{"compound": "YSc₄AlN₆", "space_group": "Pmm2", "system": "neutral vacancy on the N sublattice (site 2 of 6), pure-element reservoirs, 48-atom supercell", "method": "N12", "remark": "doubtful: it includes the strain energy of another functional's geometry", "formation energy [eV]": 2.07}
{"compound": "NbRuCoAg", "space_group": "Pmmm", "system": "Au incorporated on the Co sublattice, substituted fraction x = 1/8", "method": "DFT (r2SCAN)", "substitution energy [eV]": -0.09}
{"compound": "Al₂PAs", "space_group": "P4̄m2", "system": "neutral vacancy on the P sublattice, 32 atoms per supercell", "method": "DFT (r2SCAN)", "net spin moment of the cell [μB]": 0.999, "largest spin moment on one atom [μB]": 0.047}
{"compound": "Mo3WO8F8", "space_group": "Imm2", "method": "r2SCAN+rVV10", "remark": "doubtful", "hole mass (harmonic mean over directions) [m_e]": 1.742}
{"compound": "ZrVS₂Se₂", "space_group": "P2/m", "method": "r2SCAN+D3(BJ)+SOC", "computed band gap [eV]": 0.00}
{"compound": "FeMnAl₂", "space_group": "P4/mmm", "method": "DFT-PBEsol", "density of states within about 0.4 eV of the Fermi level [states/eV per atom]": 0.896, "spin polarisation near the Fermi level [%]": -44.45, "largest spin moment on one atom [μB]": 2.174}
{"compound": "aluminium vanadate", "space_group": "F4̄3m", "system": "Ti incorporated on the vanadium sublattice, with 25% titanium", "method": "revTPSS", "computed widest gap near the Fermi level [eV]": 3.207, "computed gap between filled and empty levels [eV]": 0.000}
{"compound": "Ca3N2", "space_group": "R-3c", "system": "Ag substituting for Ca, 1 in 18", "method": "r2SCAN+D3(BJ)", "computed widest gap near the Fermi level [eV]": 1.201, "computed gap between filled and empty levels [eV]": 0.000, "measured": "undoped Ca3N2 (α, anti-bixbyite, Ia-3): band gap = 1.55 eV"}
{"compound": "SrY₄In₅(101) slab", "space_group": "P4/mmm", "system": "11.1 Å slab", "method": "DFT-PBEsol", "computed band gap [eV]": 0.00}
{"compound": "In₂Al₂P₃As", "space_group": "Cm", "method": "PET-MAD-S 1.6 (machine-learned potential)", "volume [Å³/atom]": 23.6}
{"compound": "MoNi4", "space_group": "I4/m", "method": "rev-vdW-DF2", "density of states within about 0.2 eV of the Fermi level [states/eV per atom]": 1.031}
{"compound": "Cs2Cu6S2TeSe", "space_group": "Cm", "method": "DFT (r2SCAN)", "density [g/cm³]": 4.292, "mean distance to the nearest neighbour [Å]": 2.421, "lattice constant a [Å]": 17.17, "lattice constant b [Å]": 5.322, "lattice constant c [Å]": 9.204, "β of the conventional cell [°]": 122.4}
{"compound": "Zr4C2TeSe", "space_group": "P-6m2", "method": "r2SCAN+SOC", "density of states within about 0.2 eV of the Fermi level [states/eV per atom]": 0.215}
{"compound": "Sn2HgO2Cl2", "space_group": "C2/m", "method": "MS1", "volume [Å³/atom]": 23.3}
{"compound": "Zr5Pb3Se", "space_group": "P63/mcm", "method": "hybrid DFT (HSE06)", "density of states within about 0.4 eV of the Fermi level [states/eV per atom]": 0.369}
{"compound": "Ge₃Sn₄Si", "space_group": "I4̄2m", "method": "DFT (r2SCAN)", "formation energy [eV/atom]": 0.06}